Simulation summary

Crystal  System  Functional  Remark  Result
amorphous In-Zn oxide (In:Zn = 1:3)  O atom (bonded to 2 In and 2 Zn; to 3 In and 2 Zn without the defect; 2.83 Å from the defect) at an O vacancy holding one H (charge +1; as H on metal; the missing O was bonded to 1 In and 3 Zn; nearest metals Zn at 2.0 Å, Zn at 2.0 Å, In at 2.4 Å, Zn at 2.4 Å and Zn at 3.2 Å)  LAK on r2SCAN geometries  such values missed their lab check; a learned potential made the glass  quadrupole coupling C_Q of ¹⁷O 1.47 MHz
a-InGaZnO$_{4}$ cooled at a rate of 270 × 10¹² K/s  O atom (bonded to 1 In, 1 Ga and 1 Zn; to 1 In, 1 Ga and 2 Zn without the defect; 2.84 Å from the defect) at an O vacancy (charge +2; the missing O was bonded to 1 Ga and 2 Zn; nearest metals Ga at 2.0 Å, Ga at 3.0 Å, Zn at 3.0 Å, Zn at 3.0 Å and Ga at 3.1 Å)  r²SCAN  such values missed their lab check; a learned potential made the glass; includes a lasting rearrangement of the glass  quadrupole coupling C_Q of ¹⁷O 4.70 MHz; field-gradient asymmetry η 0.61
amorphous indium gallium oxide with an atomic In:Ga ratio of 2:1  O atom (bonded to 3 In and 1 Ga; 3.25 Å from the defect) at interstitial H (charge -1; as H on metal; nearest metals In at 1.8 Å, In at 2.2 Å, Ga at 2.3 Å, In at 2.6 Å and Ga at 3.5 Å)  LAK on r2SCAN geometries  such values missed their lab check; a learned potential made the glass; usually not the lowest form at this charge  quadrupole coupling C_Q of ¹⁷O -2.10 MHz
amorphous In$_{2}$O$_{3}$  O atom (bonded to 4 In; 3.13 Å from the defect) (the lower in coupling of 2 such) at an O vacancy holding two H (charge 0; as two H on metals; the missing O was bonded to 4 In; nearest metals In at 1.8 Å, In at 2.4 Å, In at 2.5 Å, In at 3.1 Å and In at 3.7 Å)  LAK on r2SCAN geometries  such values missed their lab check; a learned potential made the glass  quadrupole coupling C_Q of ¹⁷O -2.09 MHz
In-Ga-Zn oxide (amorphous, 1:3:6 metal atomic ratio)  O atom (bonded to 1 Ga and 2 Zn; 2.64 Å from the defect) at interstitial H (charge -1; as H on metal; nearest metals Ga at 1.6 Å, Zn at 1.9 Å, Zn at 2.6 Å, Ga at 2.7 Å and Ga at 3.1 Å)  r²SCAN  such values missed their lab check; a learned potential made the glass; usually not the lowest form at this charge  quadrupole coupling C_Q of ¹⁷O 4.19 MHz; field-gradient asymmetry η 0.45
In-Ga-Zn oxide (amorphous, 3:1:1 metal atomic ratio)  O atom (bonded to 4 In at 2.13 to 2.35 Å), melt-quench model no. 1, without defects  r2SCAN with semicore states  such values missed their lab check; a learned potential made the glass  quadrupole coupling C_Q of ¹⁷O 3.44 MHz
In-Ga-Zn oxide (amorphous, 3:1:2 metal atomic ratio)  O atom (neighbours Zn at 1.87 Å (which has 3 O), Ga at 1.87 Å (5 O), In at 2.08 Å (5 O); 2.66 Å from the defect) at an O vacancy holding one H (charge +1; as H on metal; the missing O was bonded to 3 In and 1 Zn; nearest metals Zn at 2.0 Å, In at 2.2 Å, In at 2.5 Å, In at 2.5 Å and In at 3.6 Å)  HSE06 on r2SCAN geometries  such values missed their lab check; a learned potential made the glass  quadrupole coupling C_Q of ¹⁷O 5.86 MHz; field-gradient asymmetry η 0.61
In-Ga-Zn oxide (amorphous, 2:1:2 metal atomic ratio)  O atom (bonded to 3 In at 2.09 to 2.24 Å), melt-quench model no. 3, without defects  r²SCAN  such values missed their lab check; a learned potential made the glass; the sign means little, as η is near 1  quadrupole coupling C_Q of ¹⁷O 3.95 MHz; field-gradient asymmetry η 0.98
In-Ga-Zn oxide (amorphous, 4:2:3 metal atomic ratio)  O atom (bonded to 4 In at 2.12 to 2.27 Å), melt-quench model no. 4, without defects  r²SCAN  such values missed their lab check; a learned potential made the glass  quadrupole coupling C_Q of ¹⁷O -3.40 MHz; field-gradient asymmetry η 0.30
In-Ga-Zn oxide (amorphous, 1:1:4 metal atomic ratio)  O atom (bonded to 4 Zn; 3.60 Å from the defect) at an O vacancy holding two H (charge +2; as one H on metal and a hydroxyl; the missing O was bonded to 4 Zn; nearest metals Zn at 2.0 Å, Zn at 2.3 Å, Zn at 2.3 Å, Zn at 2.3 Å and Zn at 3.5 Å)  LAK on r2SCAN geometries  such values missed their lab check; a learned potential made the glass  quadrupole coupling C_Q of ¹⁷O -2.25 MHz
In-Ga-Zn oxide (amorphous, 1:1:2 metal atomic ratio)  O atom (bonded to 1 In, 1 Ga and 1 Zn; 2.68 Å from the defect) at an O vacancy holding one H (charge +1; as H on metal; the missing O was bonded to 2 Ga and 1 Zn; nearest metals Ga at 1.8 Å, Ga at 2.1 Å, Ga at 3.2 Å, Zn at 3.4 Å and Zn at 3.4 Å)  HSE06 on r2SCAN geometries  such values missed their lab check; a learned potential made the glass; includes a lasting rearrangement of the glass  quadrupole coupling C_Q of ¹⁷O -5.67 MHz
amorphous In-Ga-Zn oxide (In:Ga:Zn = 2:1:3)  O atom (bonded to 2 In and 1 Ga; 2.95 Å from the defect) at an O vacancy holding one H (charge +1; as H on metal; the missing O was bonded to 1 In, 1 Ga and 2 Zn; nearest metals Ga at 1.8 Å, Zn at 2.0 Å, Zn at 2.4 Å, In at 2.6 Å and Zn at 3.5 Å)  LAK on r2SCAN geometries  such values missed their lab check; a learned potential made the glass; the sign means little, as η is near 1  quadrupole coupling C_Q of ¹⁷O -3.97 MHz
In-Ga-Zn oxide (amorphous, 5:1:6 metal atomic ratio)  O atom (bonded to 2 In, 1 Ga and 1 Zn; 3.16 Å from the defect) at an O vacancy holding one H (charge -1; as H on metal; the missing O was bonded to 3 In; nearest metals In at 1.9 Å, In at 2.2 Å, In at 2.4 Å, In at 2.5 Å and Ga at 3.6 Å)  LAK on r2SCAN geometries  such values missed their lab check; a learned potential made the glass; it may ionize in a larger cell; metals trap two of the electrons, and in HSE06 such forms are almost never as stable as charge +1; includes a lasting rearrangement of the glass  quadrupole coupling C_Q of ¹⁷O -2.66 MHz
In-Ga-Zn oxide (amorphous, 2:1:1 metal atomic ratio)  O atom (neighbours In at 2.09 Å (which has 5 O), In at 2.11 Å (5 O), In at 2.19 Å (6 O); H at 2.28 Å; 2.28 Å from the defect) at an O vacancy holding two H (charge 0; as two H on metals; the missing O was bonded to 1 In, 1 Ga and 1 Zn; nearest metals Zn at 1.5 Å, Ga at 2.0 Å, In at 2.2 Å, Ga at 2.8 Å and Zn at 3.7 Å)  LAK on r2SCAN geometries  such values missed their lab check; a learned potential made the glass; the sign means little, as η is near 1  quadrupole coupling C_Q of ¹⁷O 2.67 MHz; field-gradient asymmetry η 0.88
amorphous In-Ga-Zn oxide (In:Ga:Zn = 3:2:1)  O atom (bonded to 2 In, 1 Ga and 1 Zn at 1.82 to 2.34 Å), defect-free, quenched sample 1  HSE06 on r2SCAN geometries  such values missed their lab check; a learned potential made the glass  quadrupole coupling C_Q of ¹⁷O -3.22 MHz
amorphous indium zinc oxide with an atomic In:Zn ratio of 2:1  O atom (bonded to 2 In and 1 Zn at 1.89 to 2.09 Å), melt-quench model no. 2, without defects  LAK on r2SCAN geometries  such values missed their lab check; a learned potential made the glass  quadrupole coupling C_Q of ¹⁷O 4.79 MHz